formula & symmetry & case & method & calculated minimum vertical band gap [eV] \\
\hline
orthorhombic GeSi3O8 & Pmmm & +1.5% [001]/[100] shear strain & PBE & 3.973 \\